Simulation summary

Q: What does HISS give for Zn_Al defect near the interface between amorphous Al2O3 and the amorphous InGaZnO4 beneath it (at a depth of 0.9 Å in amorphous Al2O3 from interface 1, 4-fold coordinated by O) (remark: one site in one model; a metastable level in HSE06; includes a wider rearrangement of the stack; not converged with the cell's size; the same calculation in HSE06 missed its lab check)?
A: The thermodynamic transition level ε(0/-1) relative to the valence band maximum of amorphous InGaZnO4 is 1.21 eV.